Computed values

Formula & Space group & Theory & Result \\
\hline
Ba2PdAs2 & C2/m & r²SCAN+rVV10 & ħω_p 1.99 eV; r.m.s. Fermi speed 3.13 ×10⁵ m/s; λ × ρ$_0$ 44.3 ×10⁻¹⁶ Ω m²; lowest plasma frequency ω$_p$ 0.90 eV; max. plasma freq. 3.07 eV; product of bulk resistivity and mean free path (ρ$_{0λ}$) along the optimal axis 21.9 ×10⁻¹⁶ Ω m² \\
KNO$_3$-IV & - & r2SCAN & calculated lowest direct bandgap 3.90 eV \\
BiSF & P6$_3$/mmc & r2SCAN & n-type DOS effective mass 0.62 m_e; effective density of states in the conduction band at 300 K 1.2e+19 cm^-3; energy separation between the two lowest conduction bands 0.00 eV; hole mass 1.3 m_e; hole DOS effective mass 2.0 m_e; valence-band effective DOS at 300 K 7e+19 cm^-3 \\
K$_6$CaCl$_8$ & Fm$\bar{3}$m & r²SCAN+rVV10 shifted to the HSE06 gap & n(0) 1.53; high-frequency dielectric constant 2.36; optical constant n at 589 nm 1.55; Abbe number V$_d$ 50; E$_{onset}$ (direct absorption, α = 1/μm) 6.70 eV; calculated E$_{onset}$ − E$_g$ 0.01 eV \\
Ru$_2$ZrGa & P4/mmm & r2SCAN & mean imaginary part of the interband dielectric function from 800 to 2500 nm 15 \\
Ba$_2$Fe$_2$Ti$_4$O$_{13}$ & C2/m & r²SCAN+U & mean Bader effective charge Q$_B$ of Ba 1.64 e; mean Bader effective charge Q$_B$ of Fe 1.91 e; mean Bader effective charge Q$_B$ of Ti 2.36 e; mean Bader effective charge Q$_B$ of O -1.27 e \\
C12H20N6O2 & P-1 & r²SCAN+rVV10 & linear pressure coefficient of E$_g$ -92.9 meV/GPa; calculated band-gap deformation potential dE_g/d ln V 1.16 eV; calculated direct-gap volume deformation potential a$_V$ 0.57 eV; K 12.4 GPa \\
BiFeO$_4$ & Cmmm & r²SCAN+U & volume 12 Å³/atom \\
CrCo2ZnN & P4/mmm & r2SCAN & width of the hyperbolic region 0.00 eV; mean imaginary part of the interband dielectric function from 800 to 2500 nm 31 \\
MgAu$_{14}$Ga & P4/mmm & r2SCAN & ħω_p 6.77 eV; r.m.s. Fermi speed 10.1 ×10⁵ m/s; λ × ρ$_0$ 11.4 ×10⁻¹⁶ Ω m²; lowest plasma frequency ω$_p$ 6.67 eV; max. plasma freq. 6.82 eV; product of bulk resistivity and mean free path (ρ$_{0λ}$) along the optimal axis 11.3 ×10⁻¹⁶ Ω m² \\
La$_2$YScS$_6$ & P2$_1$/c & r2SCAN & number of electrons in occupied 5d states per La atom 1.7; number of electrons in occupied 4f states per La atom 0.2; centre of gravity of the occupied La 4f states with respect to the top of the valence band -1.40 eV; number of electrons in occupied 4d states per Y atom 1.8; number of electrons in occupied 3d states per Sc atom 1.6; number of electrons in occupied 3p states per S atom 4.8 \\
K3La3PtO8 & R-3m & r2SCAN & calculated lowest direct bandgap 1.87 eV; calculated band gap including spin-orbit coupling 1.76 eV \\
Sc$_2$ZrNbO & P4/mmm & r2SCAN & magnitude of the Zr quadrupole coupling constant 5.43 MHz; maximum zirconium nuclear quadrupole resonance (NQR) frequency 1.63 MHz; zz component of the Nb electric-field-gradient tensor in its principal axis system -0.83 ×10²¹ V/m²; EFG asymmetry parameter η at the Nb site 0.00; magnitude of the Nb quadrupole coupling constant 6.41 MHz; maximum niobium nuclear quadrupole resonance (NQR) frequency 1.07 MHz \\
Mn$_2$RhPt$_9$ & P4/mmm & r2SCAN & first-neighbor distance r(Mn–Pt) 2.75 angstrom; Pt–Pt nearest-neighbor distance 2.76 angstrom; first-neighbor distance r(Rh–Pt) 2.77 angstrom \\
RuPd$_2$Al$_3$ & P4/mmm & r2SCAN & first-neighbor distance r(Ru–Al) 2.57 angstrom; first-neighbor distance r(Pd–Al) 2.61 angstrom \\
TaNi$_2$Se$_2$S & P2$_1$/m & r²SCAN+rVV10 & C$_{44}$ 53.4 GPa; C$_{55}$ 26.8 GPa; C$_{66}$ 21.2 GPa; C$_{15}$ 6.9 GPa; C$_{25}$ 14.1 GPa; C$_{35}$ 38.5 GPa \\